DFT results

With DFT-PBE, we obtain for the (110) facet of gallium antimonide-I (8.8 Å thick film) a specific surface energy of 0.45 J/m^2.

With DFT-r2SCAN, we obtain for the (100) surface of FeB-type YPt in Pnma (10.4 Å film) (remark: doubtful: it includes the strain energy of another functional's geometry) a specific surface energy of 1.42 J/m^2.

Calculations on the (001) facet of orthorhombic platinum silicide in Pnma (11.8 Å thick film) with DFT-PBEsol yield a specific surface energy of 1.71 J/m^2.

With AM05, we obtain for the (112̄0) facet of trigonal MoZrCN in P3m1 (9.0 Å thick film) (remark: doubtful: it includes the strain energy of another functional's geometry) a specific surface energy of 2.81 J/m^2.

Calculations on the (001) facet of orthorhombic MoW₂Si₆ in C222 (6.6 Å thick film) with PET-OMat-S (machine-learned potential) yield a specific surface energy of 1.82 J/m^2.

With DFT-r2SCAN, we obtain for the (010) facet of orthorhombic Al₂GaAs₃ in Imm2 (18.1 Å thick film) (remark: doubtful: it includes the strain energy of another functional's geometry) a specific surface energy of 0.88 J/m^2.

Calculations on the (110) facet of tetragonal TiW₂Ta₂C₅ in I4/mmm (4.4 Å thick film) with DFT-PBEsol yield a specific surface energy of 1.70 J/m^2.

Calculations on the (100) facet of orthorhombic RhTe₂ (rhodium ditelluride) in Pnnm (8.1 Å thick film) with DFT-PBE (remark: doubtful: it includes the strain energy of another functional's geometry) yield a specific surface energy of 0.79 J/m^2.

Calculations on the (100) facet of tetragonal NiLaSi in I4₁md (4.2 Å thick film) with DFT-r2SCAN yield a specific surface energy of 1.34 J/m^2.

Calculations on the (112̄0) facet of trigonal MgSiN₂ (magnesium silicon nitride) in P3m1 (7.7 Å thick film) with DFT-r2SCAN (remark: doubtful: it includes the strain energy of another functional's geometry) yield a specific surface energy of 1.08 J/m^2.

With DFT-r2SCAN, we obtain for the (100) facet of orthorhombic Al₂InSbAs₂ in Imm2 (4.2 Å thick film) a specific surface energy of 0.54 J/m^2.

With PBEsol+D3(BJ), we obtain for the (100) facet of tetragonal SnO₂ (tin dioxide) in I4/m (16.0 Å thick film) (remark: doubtful: it includes the strain energy of another functional's geometry) a specific surface energy of 1.04 J/m^2.

With DFT-PBEsol, we obtain for the (010) facet of orthorhombic Au₂O₃ (gold(III) oxide) in Fdd2 (6.4 Å thick film) a specific surface energy of 1.31 J/m^2.

With PET-OMat-S (machine-learned potential), we obtain for the (001) surface of PtGe2 in Pnnm (4.4 Å film) a specific surface energy of 0.93 J/m^2.

With PET-MAD-S 1.6 (machine-learned potential), we obtain for the (110) facet of zinc-blende tantalum carbide (11.9 Å thick film) a specific surface energy of 2.49 J/m^2. In experiments on TaC (phase not stated), the mean surface energy is 1.29 J/m² (1373 K).

With DFT-PBEsol, we obtain for the (010) facet of monoclinic ordered Zr₀.₅Ti₀.₅Si₀.₅Ge₀.₅ in P2₁/m (7.4 Å thick film) a specific surface energy of 1.89 J/m^2.

With DFT-PBE, we obtain for the (100) surface of β-Ga2O3 in C2/m (6.1 Å film) a specific surface energy of 0.43 J/m^2.

Calculations on the (100) surface of In2Te5 in I4/m (4.0 Å film) with DFT-PBEsol yield a specific surface energy of 0.37 J/m^2.

With DFT-r2SCAN, we obtain for the (10-10) surface of TaNb2N3 in R32 (7.4 Å film) a specific surface energy of 3.28 J/m^2.

With DFT-PBE, we obtain for the (10-10) surface of NbReSi in P-62m (11.9 Å film) a specific surface energy of 2.56 J/m^2.

With DFT (LDA), we obtain for the (112̄0) facet of trigonal FeLiSSe in P3m1 (3.5 Å thick film) (remark: doubtful) a specific surface energy of 0.31 J/m^2.

Calculations on the (111) surface of NiAg3 in Pm-3m (6.8 Å film) with DFT-PBEsol yield a specific surface energy of 1.18 J/m^2.

With PET-MAD-S 1.6 (machine-learned potential), we obtain for the (101̄0) facet of hexagonal InMo₃Se₃ in P6₃/m (15.2 Å thick film) a specific surface energy of 0.10 J/m^2.

Calculations on the (101̄0) facet of wurtzite mercury sulfide (14.4 Å thick film) with r2SCAN+D4 (remark: doubtful: it includes the strain energy of another functional's geometry) yield a specific surface energy of 0.29 J/m^2.